{"compound": "polar orthorhombic (Pca21) ZrO2 with Sc on 12.5% of the cation sites and compensating vacancies on 3.12% of the O sites", "system": "(001) film at 0% biaxial strain, one quasi-random Zr28Sc4O62 cell, single domain, axis 1 the long one and 3 along the polarization as counted from fluorite", "method": "r2SCAN+rVV10", "remark": "not checked against measurements", "C44 [GPa]": 63, "C55 [GPa]": 58, "C66 [GPa]": 85}
{"compound": "Br/Si(100)-(2×1) with Br-Si-Si-Br dimers", "system": "etch step (*Si)2SiBr2 + H2O(g) → (*Si)SiBr2(OH) + *SiH (H2O breaking the Si-Si back bond; once the site has reacted with 1 Br2), A_cell = 1.18 nm²", "method": "RPBE//r2SCAN+rVV10", "remark": "not checked against measurements; includes the strain of a crowded layer; one ligand starts as a bridge to another atom; other bonds change too", "energy change on forming the product from the separated reactants [eV]": -0.69}
{"compound": "SiH3N(CH3)2* dissociation to SiH2N(CH3)2* + H* over Cl-precovered (10.3 nm⁻²), Si-terminated C54-TiSi2(111)", "system": "slab cell with a surface area of 1.36 nm²", "method": "optB88-vdW//rev-vdW-DF2", "remark": "the same calculation in rev-vdW-DF2 missed its lab check on clean surfaces' barriers; the layer has a lower arrangement that the search missed; the surface itself rearranges; counts from the reactant's rearranged layer; the top may be too high, as its layer is in a higher form than the reactant's; may include a further rebuilding of the surface", "transition-state energy referenced to the vapour-phase reactant [eV]": 1.09}
{"compound": "an O vacancy with added 2 F near the interface of SiO2 on relaxed Si0.5Ge0.5(001)", "system": "0.0 Å into the amorphous SiO2 from interface 1", "method": "HISS", "remark": "one site in one model; not checked against measurements", "ΔE_rxn for passivation at EF = (EC + EV)/2 of Si0.5Ge0.5 (molecular F2 reservoir, negative = exothermic) [eV]": -8.55, "passivation reaction energy (negative if exothermic) from 2 HF, releasing H2 (Fermi level at mid-gap of Si0.5Ge0.5) [eV]": -2.47}
{"compound": "the gas-phase silylation NbBr5 + Si2Cl6 → Nb(SiCl3)Br4 + SiBrCl3", "method": "ωB97X-D3(BJ)", "r(Si–Br) for the bond formed in the second product [Å]": 2.18, "Mayer bond index for the Si-Br bond formed in the second product": 1.25, "Hirshfeld atomic charge of Si in the second reaction product [e]": 0.32}
{"compound": "a-InZnO (In:Zn = 2:1)", "system": "In atom (bonded to 5 O; 2.84 Å from the defect) at an O vacancy (charge +2; the missing O was bonded to 3 In; nearest metals In at 2.1 Å, In at 2.5 Å, In at 2.8 Å, Zn at 3.0 Å and Zn at 3.3 Å)", "method": "HSE06 on r2SCAN geometries", "remark": "such values missed their lab check, which had only other elements; a learned potential made the glass; includes a lasting rearrangement of the glass", "¹¹⁵In nuclear quadrupole coupling constant (C_Q) [MHz]": 224}
{"compound": "one Cl atom on free-standing monolayer H-phase MoS2 with the closest cross-face pair of S vacancies", "method": "transition-state theory on r2SCAN+rVV10", "remark": "not checked against measurements; bonds of the sheet break open; rough, by a factor of ten or more; no tunnelling", "log₁₀(k/s⁻¹) for through-sheet barrier crossing from the landing site at 25 °C": -43.5, "log10(A / s⁻¹) for passage through the sheet from the landing site at 25 °C": 12.5, "log₁₀(k/s⁻¹) for through-sheet barrier crossing from the landing site at 400 °C": -12.3, "log10(A / s⁻¹) for passage through the sheet from the landing site at 400 °C": 12.5}
{"compound": "AlH(CH3)2* → Al(CH3)2* + H* on Al/Co-terminated CoAl(110) with 6.6 preadsorbed CH3 per nm²", "system": "slab cell with a surface area of 0.91 nm²", "method": "optB88-vdW//rev-vdW-DF2", "remark": "the same calculation in rev-vdW-DF2 missed its lab check on clean surfaces' barriers; the layer rearranges into a higher form than its reference, and a lower one may exist", "activation energy (Ea) relative to the adsorbed reactant state [eV]": 0.12}
{"compound": "a-InZnO (In:Zn = 1:1)", "system": "In atom (bonded to 6 O; 2.33 Å from the defect) at an O vacancy (charge +2; the missing O was bonded to 4 In; nearest metals In at 2.2 Å, In at 2.3 Å, In at 2.4 Å, In at 2.8 Å and Zn at 3.2 Å)", "method": "r²SCAN", "remark": "not checked against measurements; a learned potential made the glass; without the cell's charged background, about 0.2 eV higher per unit of positive charge; with the core hole its sign may differ", "initial-state In 1s binding energy relative to the average for indium in the defect-free film [eV]": -0.25, "initial-state ΔBE(In 1s) vs. the same atom without the defect [eV]": -0.07}
{"compound": "bare monoclinic ZrO2(001)", "system": "etch step *ZrBr2 + HBr(g) → *ZrBr2-Br + H (on 1 O), where Br is shared with Zr (HBr splitting its H-Br bond; once the site has reacted with 2 HBr), 1.07 nm² cell", "method": "r2SCAN+rVV10", "remark": "the surface is metastable, as it has a lower form", "position of the slab's highest filled level prior to reaction, with the vacuum level set to zero [eV]": -6.92, "vacuum-aligned LUMO level of the starting slab [eV]": -3.71}
{"compound": "gaseous PbO", "system": "name: lead monoxide", "method": "binary-encounter-Bethe (BEB) theory on Hartree-Fock orbitals with an ωB97M-V threshold", "remark": "not checked against measurements; its ionization threshold is unsure; too low, as an outer core shell is left out", "Maxwell-averaged electron ionisation rate coefficient ⟨σv⟩ at Te = 2 eV [m³/s]": 3.8e-16, "Maxwell-averaged electron ionisation rate coefficient ⟨σv⟩ at Te = 3 eV [m³/s]": 2.5e-15, "Maxwell-averaged electron ionisation rate coefficient ⟨σv⟩ at Te = 5 eV [m³/s]": 1.3e-14}
{"compound": "reaction Ni(acac)* + H* → Ni* + Hacac* on Al-terminated NiAl(100)", "system": "Hacac: acetylacetone (enol), acac: acetylacetonate", "method": "rev-vdW-DF2", "remark": "this method missed its lab check; the saddle is only one stage's, and another may be higher; DFT didn't follow the whole path; an earlier saddle may be higher", "ΔE‡ from the separately adsorbed reactants [eV]": 1.83}